At the r2SCAN level, H interstitial in amorphous In-W-O (In:W = 5:1) (charge +1, H bonded to an O whose In neighbours lie at 2.22, 2.29, 2.31 Å, next O at 1.92 Å from the H) (remark: a learned potential made the glass; this method's wavenumbers just missed their lab check) shows a harmonic ν(O-H) of 3412 cm-1, an oxygen–hydrogen bond length of 0.984 Å and a H Bader charge of 0.64 e.

According to r2SCAN, interstitial H in amorphous In-Ga-Zn-O with an In:Ga:Zn atomic ratio of 10:1:1 (charge +1, hydroxyl configuration, O coordinated to Zn at 1.93 Å and In at 2.08 Å, second-nearest O to H at 1.51 Å) (remark: a learned potential made the glass; this method's wavenumbers just missed their lab check) has a harmonic ν(O-H) of 3008 cm-1 and an oxygen–hydrogen bond length of 0.996 Å.

According to r2SCAN, H interstitial in amorphous In-Mg-O (In:Mg = 5:1) (charge -1, H bonded to an O whose In neighbours lie at 2.21, 2.27, 2.32 Å, next O at 1.59 Å from the H) (remark: a learned potential made the glass; this method's wavenumbers just missed their lab check) has a harmonic ν(O-H) of 3277 cm-1, an oxygen–hydrogen bond length of 0.984 Å and a H Bader charge of 0.58 e.

At the r2SCAN level, interstitial H in amorphous In-Si-Zn-O with an In:Si:Zn atomic ratio of 3:1:2 (charge state q = -1, hydroxyl with r(O–Zn) = 1.98, 2.06 Å, r(O–In) = 2.17 Å and r(H···O) = 1.5 Å to the next O) (remark: a learned potential made the glass; this method's wavenumbers just missed their lab check) shows a harmonic ν(O-H) of 2750 cm-1, an oxygen–hydrogen bond length of 1.013 Å and a H Bader charge of 0.62 e.

At the r2SCAN level, interstitial H in amorphous In-Sn-Zn-O with an In:Sn:Zn atomic ratio of 4:1:1 (charge -1, H bonded to an O whose In neighbours lie at 2.14, 2.19, 2.29 Å, next O at 1.7 Å from the H) (remark: a learned potential made the glass; this method's wavenumbers just missed their lab check) shows a harmonic ν(O-H) of 3250 cm-1, an oxygen–hydrogen bond length of 0.987 Å and a H Bader charge of 0.59 e.

According to r2SCAN, H interstitial in amorphous Sn-Zn-O (Sn:Zn = 1:1) (charge +1, H bonded to an O whose Zn neighbours lie at 1.98, 1.99, 2.03 Å, next O at 1.64 Å from the H) (remark: a learned potential made the glass; this method's wavenumbers just missed their lab check) has a harmonic ν(O-H) of 3031 cm-1, an oxygen–hydrogen bond length of 0.999 Å and a H Bader charge of 0.63 e.

According to r2SCAN, H interstitial in amorphous In-Si-O (In:Si = 14:1) (charge +1, H bonded to an O whose In neighbours lie at 2.17, 2.19, 2.32 Å, next O at 1.83 Å from the H) (remark: a learned potential made the glass; this method's wavenumbers just missed their lab check) has a harmonic ν(O-H) of 3158 cm-1, an oxygen–hydrogen bond length of 0.996 Å and a H Bader charge of 0.63 e.

At the r2SCAN level, H interstitial in amorphous In-Nb-O (In:Nb = 5:1) (charge +1, H bonded to an O whose In neighbours lie at 2.14, 2.16, 2.39 Å, next O at 1.96 Å from the H) (remark: a learned potential made the glass; this method's wavenumbers just missed their lab check) shows a harmonic ν(O-H) of 3405 cm-1, an oxygen–hydrogen bond length of 0.981 Å and a H Bader charge of 0.59 e.

At the r2SCAN level, H interstitial in amorphous In-Y-O (In:Y = 5:1) (-1 charge state, OH with O bonded to In (2.18 Å) and Y×2 (2.42/2.69 Å), d(H···O) = 1.83 Å to the next O) (remark: a learned potential made the glass; this method's wavenumbers just missed their lab check) shows a harmonic ν(O-H) of 3388 cm-1, an oxygen–hydrogen bond length of 0.983 Å and a H Bader charge of 0.59 e.

According to r2SCAN, interstitial H in amorphous In-Hf-Zn-O with an In:Hf:Zn atomic ratio of 3:1:2 (q = -1, hydroxyl, d(O–In) = 2.13, 2.24 Å, d(O–Hf) = 2.24 Å, d(H···O) = 1.65 Å to the next O) (remark: a learned potential made the glass; this method's wavenumbers just missed their lab check) has a harmonic ν(O-H) of 3037 cm-1, an oxygen–hydrogen bond length of 0.997 Å and a H Bader charge of 0.58 e.